Computed values

Formula & Symmetry & Case & Functional & Remark & Result \\
\hline
PbZrO3 & Pbam & Se on O's site, on the 4f site with 2 Zr neighbours at a mean 2.05 Å & r2SCAN with HSE06 band edges & an unsure finite-size correction; a lower state may be missing & zero phonon line (electron capture at charge +6) 2.47 eV; relaxation energy (electron capture at charge +6) 0.84 eV; mean phonon energy (electron capture at charge +6) 44 meV; classical barrier to nonradiative capture (electron capture at charge +6) 0.80 eV; emission width at 300 K (electron capture at charge +6) 0.54 eV \\
ScAl7N8 & Cm & K on Sc's site, an ordered alloy & r2SCAN with HSE06 band edges + a polaron self-interaction correction & - & zero phonon line (electron capture at charge -1) 2.55 eV; relaxation energy (electron capture at charge -1) 0.74 eV; mean phonon energy (electron capture at charge -1) 72 meV; lower bound on the Huang Rhys factor (electron capture at charge -1) 10.2; classical barrier to nonradiative capture (electron capture at charge -1) 1.12 eV; emission width at 300 K (electron capture at charge -1) 0.58 eV \\
Al7BN8 & Cm, No. 8 & Ir_B, ordered phase of the alloy & HSE06 & - & zero phonon line (hole capture at charge -1) 2.99 eV; relaxation energy (hole capture at charge -1) 0.92 eV; mean phonon energy (hole capture at charge -1) 66 meV; lower bound on the Huang Rhys factor (hole capture at charge -1) 14.1; classical barrier to nonradiative capture (hole capture at charge -1) 1.16 eV; emission peak if radiative (hole capture at charge -1) 2.07 eV \\
ordered In0.25Al0.75P & P-43m, No. 215 & Ti_Al, ordered phase of the alloy & DD-RSH-CAM & this method missed its lab check on levels & zero phonon line (electron capture at charge +1) 1.87 eV; relaxation energy (electron capture at charge +1) 0.26 eV; mean phonon energy (electron capture at charge +1) 45 meV; lower bound on the Huang Rhys factor (electron capture at charge +1) 5.8; classical barrier to nonradiative capture (electron capture at charge +1) 2.49 eV; emission peak if radiative (electron capture at charge +1) 1.61 eV \\
zinc-blende BP & F-43m & interstitial Pt & r2SCAN with HSE06 band edges & a lower state may be missing & zero phonon line (electron capture at charge +1) 1.43 eV \\
rhombohedral perovskite LaAlO3 & - & Mo_Al & r2SCAN with HSE06 band edges & - & zero phonon line (hole capture at charge +1) 2.85 eV; relaxation energy (hole capture at charge +1) 0.94 eV; mean phonon energy (hole capture at charge +1) 82 meV; lower bound on the Huang Rhys factor (hole capture at charge +1) 11.5; classical barrier to nonradiative capture (hole capture at charge +1) 0.96 eV; emission width at 300 K (hole capture at charge +1) 0.68 eV \\
YAl3N4 & Cm, No. 8 & Ba_Y, ordered phase of the alloy & DD-RSH-CAM & this method missed its lab check on levels & zero phonon line (electron capture at charge 0) 2.35 eV; relaxation energy (electron capture at charge 0) 0.81 eV; mean phonon energy (electron capture at charge 0) 62 meV; lower bound on the Huang Rhys factor (electron capture at charge 0) 13.1; classical barrier to nonradiative capture (electron capture at charge 0) 0.74 eV; emission peak if radiative (electron capture at charge 0) 1.54 eV \\
cubic SrTiO3 & - & substitutional vanadium impurity at the strontium site & DD-RSH-CAM & this method missed its lab check on levels & zero phonon line (electron capture at charge +2) 2.47 eV; relaxation energy (electron capture at charge +2) 1.93 eV; mean phonon energy (electron capture at charge +2) 71 meV; classical barrier to nonradiative capture (electron capture at charge +2) 0.04 eV \\
Si2CN4 & Aea2, No. 41 & Gd_C & r2SCAN with HSE06 band edges & this method missed its lab check on levels & zero phonon line (electron capture at charge 0) 3.00 eV; relaxation energy (electron capture at charge 0) 1.37 eV; emission width at 300 K (electron capture at charge 0) 0.74 eV \\
rhombohedral BaTiO3 & R3m & Mn on Ba's site & HSE06 & this method missed its lab check on levels & zero phonon line (hole capture at charge 0) 2.44 eV; relaxation energy (hole capture at charge 0) 2.08 eV; mean phonon energy (hole capture at charge 0) 37 meV; lower bound on the Huang Rhys factor (hole capture at charge 0) 56.0; classical barrier to nonradiative capture (hole capture at charge 0) 0.02 eV \\
1T-HfS2 & - & Co_Hf & DD-RSH-CAM & a charge may not be stable; this method missed its lab check on levels & zero phonon line (electron capture at charge -1) 1.59 eV; relaxation energy (electron capture at charge -1) 0.36 eV; mean phonon energy (electron capture at charge -1) 27 meV; lower bound on the Huang Rhys factor (electron capture at charge -1) 13.1; classical barrier to nonradiative capture (electron capture at charge -1) 1.07 eV; emission peak if radiative (electron capture at charge -1) 1.24 eV \\
HfZrO4 & Cmmm & interstitial Pt & r2SCAN with HSE06 band edges & a lower state may be missing & zero phonon line (electron capture at charge +1) 2.81 eV; relaxation energy (electron capture at charge +1) 1.51 eV; mean phonon energy (electron capture at charge +1) 53 meV; lower bound on the Huang Rhys factor (electron capture at charge +1) 28.2; classical barrier to nonradiative capture (electron capture at charge +1) 0.28 eV; emission width at 300 K (electron capture at charge +1) 0.76 eV \\
rutile germanium(IV) oxide & P4$_2$/mnm, tetragonal & erbium-for-germanium substitution & DD-RSH-CAM & a charge may not be stable; this method missed its lab check on levels & zero phonon line (electron capture at charge 0) 3.71 eV; relaxation energy (electron capture at charge 0) 1.59 eV; mean phonon energy (electron capture at charge 0) 59 meV; lower bound on the Huang Rhys factor (electron capture at charge 0) 26.8; classical barrier to nonradiative capture (electron capture at charge 0) 0.71 eV; emission peak if radiative (electron capture at charge 0) 2.12 eV \\
cristobalite-like GeSe2 & I-42d & Te on Se's site & r2SCAN+rVV10 with HSE06 band edges & may be too deep & zero phonon line (hole capture at charge -2) 1.82 eV; relaxation energy (hole capture at charge -2) 0.57 eV; mean phonon energy (hole capture at charge -2) 14 meV; lower bound on the Huang Rhys factor (hole capture at charge -2) 39.5; classical barrier to nonradiative capture (hole capture at charge -2) 0.69 eV; emission width at 300 K (hole capture at charge -2) 0.41 eV \\
ordered Ga0.25Al0.75P & P-43m, No. 215 & Ta_Al, ordered phase of the alloy & HSE06 & - & zero phonon line (hole capture at charge 0) 1.26 eV; relaxation energy (hole capture at charge 0) 0.14 eV; mean phonon energy (hole capture at charge 0) 44 meV; lower bound on the Huang Rhys factor (hole capture at charge 0) 3.2; classical barrier to nonradiative capture (hole capture at charge 0) 2.21 eV; emission peak if radiative (hole capture at charge 0) 1.12 eV \\
zinc-blende GaP & F-43m, No. 216 & Ir_Ga & DD-RSH-CAM & - & zero phonon line (hole capture at charge -1) 1.42 eV; relaxation energy (hole capture at charge -1) 0.19 eV; mean phonon energy (hole capture at charge -1) 30 meV; lower bound on the Huang Rhys factor (hole capture at charge -1) 6.4; classical barrier to nonradiative capture (hole capture at charge -1) 1.96 eV; emission peak if radiative (hole capture at charge -1) 1.23 eV \\
Zn4SeS3 & P-43m & Ba on Zn's site, an ordered alloy & DD-RSH-CAM & - & zero phonon line (electron capture at charge +1) 3.35 eV; relaxation energy (electron capture at charge +1) 0.67 eV; mean phonon energy (electron capture at charge +1) 27 meV; lower bound on the Huang Rhys factor (electron capture at charge +1) 24.9; classical barrier to nonradiative capture (electron capture at charge +1) 2.66 eV; emission peak if radiative (electron capture at charge +1) 2.67 eV \\
ordered Ga0.875Al0.125As & F-43m, No. 216 & Cr_Ga, atomically ordered alloy, substitution at the 4a Wyckoff site, 4 neighbouring As atoms, average site–As distance 2.46 Å & HSE06 & this method missed its lab check on levels & zero phonon line (electron capture at charge 0) 0.82 eV; relaxation energy (electron capture at charge 0) 0.12 eV; mean phonon energy (electron capture at charge 0) 24 meV; lower bound on the Huang Rhys factor (electron capture at charge 0) 5.1; classical barrier to nonradiative capture (electron capture at charge 0) 0.97 eV; emission peak if radiative (electron capture at charge 0) 0.69 eV \\
cuprite (Cu2O) & - & C_Cu & HSE06 & a charge may not be stable & zero phonon line (electron capture at charge +2) 1.85 eV; relaxation energy (electron capture at charge +2) 0.04 eV; emission peak if radiative (electron capture at charge +2) 1.81 eV; emission width at 300 K (electron capture at charge +2) 0.10 eV \\
Ge4Se3S & P-1 & Nb on Ge's site, an ordered alloy, on the 2i site with 1 S + 2 Se neighbours at a mean 2.53 Å & HSE06 & - & zero phonon line (electron capture at charge +1) 0.88 eV; relaxation energy (electron capture at charge +1) 0.57 eV; classical barrier to nonradiative capture (electron capture at charge +1) 0.04 eV \\
Y3Al5O12 garnet & - & Re_Al, Wyckoff 16a site, 6-fold coordinated by O, mean neighbour distance 1.92 Å & HSE06 & - & zero phonon line (electron capture at charge +2) 4.14 eV; relaxation energy (electron capture at charge +2) 1.02 eV; mean phonon energy (electron capture at charge +2) 92 meV; lower bound on the Huang Rhys factor (electron capture at charge +2) 11.1; classical barrier to nonradiative capture (electron capture at charge +2) 2.37 eV; emission peak if radiative (electron capture at charge +2) 3.12 eV \\
ordered Mg0.75Cd0.25Te & P-43m, No. 215 & Pd_i, ordered phase of the alloy & DD-RSH-CAM & a lower state may be missing; this method missed its lab check on levels & zero phonon line (electron capture at charge +1) 2.52 eV; relaxation energy (electron capture at charge +1) 0.30 eV; mean phonon energy (electron capture at charge +1) 25 meV; lower bound on the Huang Rhys factor (electron capture at charge +1) 11.8; classical barrier to nonradiative capture (electron capture at charge +1) 4.16 eV; emission peak if radiative (electron capture at charge +1) 2.22 eV \\
luzonite Ga0.75Al0.25As & P-43m, No. 215 & Hf_Ga, ordered phase of the alloy & r2SCAN with HSE06 band edges & this method missed its lab check on levels & zero phonon line (hole capture at charge 0) 1.33 eV; relaxation energy (hole capture at charge 0) 0.06 eV; emission width at 300 K (hole capture at charge 0) 0.13 eV \\
ordered Ga0.75Al0.25P & P-43m, No. 215 & Ti_Al, ordered phase of the alloy & DD-RSH-CAM & this method missed its lab check on levels & zero phonon line (hole capture at charge -1) 1.70 eV; relaxation energy (hole capture at charge -1) 0.13 eV; mean phonon energy (hole capture at charge -1) 36 meV; lower bound on the Huang Rhys factor (hole capture at charge -1) 3.5; classical barrier to nonradiative capture (hole capture at charge -1) 4.82 eV; emission peak if radiative (hole capture at charge -1) 1.57 eV \\
t-HfO2 & - & Rh_Hf & DD-RSH-CAM & - & zero phonon line (electron capture at charge 0) 4.40 eV; relaxation energy (electron capture at charge 0) 1.10 eV; mean phonon energy (electron capture at charge 0) 79 meV; classical barrier to nonradiative capture (electron capture at charge 0) 2.49 eV; emission peak if radiative (electron capture at charge 0) 3.30 eV; emission width at 300 K (electron capture at charge 0) 0.73 eV \\
orthorhombic Ta3N5 & - & Ir_Ta, 8f Wyckoff site, 6 N neighbours, mean distance 2.09 Å & r2SCAN with HSE06 band edges & a charge may not be stable & zero phonon line (electron capture at charge 0) 1.26 eV; relaxation energy (electron capture at charge 0) 0.55 eV; mean phonon energy (electron capture at charge 0) 67 meV; lower bound on the Huang Rhys factor (electron capture at charge 0) 8.2; classical barrier to nonradiative capture (electron capture at charge 0) 0.23 eV; emission width at 300 K (electron capture at charge 0) 0.49 eV \\
ferroelectric LiTaO3 & R3c, No. 161 & Ce_Li & HSE06 & a less sure level; not checked against measurements & zero phonon line (hole capture at charge +2) 2.87 eV; relaxation energy (hole capture at charge +2) 1.02 eV; mean phonon energy (hole capture at charge +2) 69 meV; lower bound on the Huang Rhys factor (hole capture at charge +2) 14.8; classical barrier to nonradiative capture (hole capture at charge +2) 0.84 eV; emission peak if radiative (hole capture at charge +2) 1.85 eV \\
HfSiO4 & I41/amd & Pt on Hf's site & DD-RSH-CAM & - & zero phonon line (hole capture at charge -2) 4.99 eV; relaxation energy (hole capture at charge -2) 1.33 eV; mean phonon energy (hole capture at charge -2) 62 meV; classical barrier to nonradiative capture (hole capture at charge -2) 2.52 eV; emission peak if radiative (hole capture at charge -2) 3.66 eV; emission width at 300 K (hole capture at charge -2) 0.74 eV \\
CuAu-ordered GaAlAs2 & P-4m2 & interstitial W, an ordered alloy & DD-RSH-CAM & a lower state may be missing; this method missed its lab check on levels & zero phonon line (hole capture at charge 0) 1.01 eV; relaxation energy (hole capture at charge 0) 0.14 eV; mean phonon energy (hole capture at charge 0) 33 meV; lower bound on the Huang Rhys factor (hole capture at charge 0) 4.3; classical barrier to nonradiative capture (hole capture at charge 0) 1.33 eV; emission peak if radiative (hole capture at charge 0) 0.87 eV \\
orthorhombic Sb2Se3 & Pnma, No. 62 & Ti_i & r2SCAN+rVV10 with HSE06 band edges & a lower state may be missing; a charge may not be stable & zero phonon line (hole capture at charge +3) 0.81 eV; relaxation energy (hole capture at charge +3) 0.30 eV; mean phonon energy (hole capture at charge +3) 19 meV; lower bound on the Huang Rhys factor (hole capture at charge +3) 15.3; classical barrier to nonradiative capture (hole capture at charge +3) 0.22 eV; emission width at 300 K (hole capture at charge +3) 0.30 eV \\
BN & F-43m & Au on B's site & r2SCAN with HSE06 band edges & - & zero phonon line (hole capture at charge -1) 2.96 eV; relaxation energy (hole capture at charge -1) 0.40 eV; mean phonon energy (hole capture at charge -1) 118 meV; lower bound on the Huang Rhys factor (hole capture at charge -1) 3.3; classical barrier to nonradiative capture (hole capture at charge -1) 4.17 eV; emission width at 300 K (hole capture at charge -1) 0.51 eV \\
ordered AlSb0.5As0.5 & P-4m2, No. 115 & Re_Al, ordered phase of the alloy & r2SCAN+rVV10 with HSE06 band edges & - & zero phonon line (electron capture at charge +1) 0.79 eV; relaxation energy (electron capture at charge +1) 0.10 eV; emission width at 300 K (electron capture at charge +1) 0.17 eV \\